First-principles data

Compound, System, Functional, Remark, "Log10 of the backward rate constant in s⁻¹ (300 °C, per site at unit coverages)"
decomposition of surface-bound CNH2 to surface NH2 and a C adatom on Si-terminated tetragonal MoSi2(112), -, harmonic transition-state theory on optB88-vdW//rev-vdW-DF2, the same calculation in rev-vdW-DF2 missed its lab check on barriers; the surface itself rearranges, -0.4
elementary step *Si2H6 → 2 *SiH3 on Mo(110) in the presence of 2.9 preadsorbed (CH3)3CN species per nm², supercell area of 1.75 nm², harmonic transition-state theory on rev-vdW-DF2, "this method missed its lab check on clean surfaces' barriers; an adsorbed state may be short-lived; the path may rise further; only an estimate, as no saddle converged", -22.5
Ru(PF3)_ad → Ru_ad + PF3_ad on O/Ru(0001) (9.8 preadsorbed O atoms/nm²), supercell area of 1.02 nm², harmonic transition-state theory on optB88-vdW//rev-vdW-DF2, "the same calculation in rev-vdW-DF2 missed its lab check on clean surfaces' barriers; the layer rearranges into a higher form than its reference, and a lower one may exist; the barrier may be too high, as the path starts above the reactants' lowest state; the saddle has no imaginary mode on a rigid slab", 2.9
the reaction TiF4* + H* → TiF3* + HF* on Si-terminated C49-TiSi2(021) (axes a < c < b), -, harmonic transition-state theory on r2SCAN+rVV10//rev-vdW-DF2, "the same calculation in rev-vdW-DF2 missed its lab check on barriers; the surface itself rearranges; only an estimate, as no saddle converged", 2.8